First-principles data

PBEsol+SOC gives tetragonal La$_{2}$PdPtGa$_{4}$Al$_{8}$ [I4/mmm, #139] a density of states within about 0.4 eV of the Fermi level of 0.222 states/eV per atom and an energy of mixing from LaPdGa2Al4 and LaPtGa2Al4 in the P4/mmm structure of 1.647 meV/atom. DFT-r2SCAN predicts that a (1 0 0) slab of monoclinic Hf$_{5}$TiN$_{5}$ [C2/m, #12] (d$_{slab}$ = 14.1 Å) has a mean distance to the nearest neighbour of 2.147 Å, a distance between the film's outermost nuclei of 12.69 Å and a shortest distance between two atoms of 1.991 Å. DFT-r2SCAN gives lithium replacing arsenic in luzonite (Cu$_{3}$AsS$_{4}$) (sublattice concentration 1/4) a substitution energy of -0.66 eV. DFT-r2SCAN predicts that a neutral hydrogen interstitial in orthorhombic Ta$_{4}$SiC$_{2}$ [Cmcm, #63] (42 atoms/cell) has a density of states within about 0.4 eV of the Fermi level of 0.353 states/eV per atom.